Formula; Space group; Method; Conduction-band effective mass [m0]
trigonal W4S3Se5; P3m1; GFN1-xTB (tight binding); 0.75